We ran SevenNet-l3i5 (machine-learned potential) on Co2Cu7 [P-31m] and found that its volume is 11.5 Å³ per atom. We ran rVV10 on Rn [Im-3m] (at 3 GPa) and found that its calculated smallest direct gap is 4.298 eV. We ran HSE06+D3 on Hf4SnS3Se7 [P3m1] (+1.6% uniaxial strain along [1-100]) and found that its volume is 25.2 Å³ per atom. We ran mBEEF on MgBeSi2As4 [I-4] (-1% (001) biaxial strain) and found that its hole mass (harmonic mean over directions) is 0.304 m_e, its energy relative to the unstrained cell is 1.672 meV/atom and its mean in-plane stress, positive in tension is -1.256 GPa.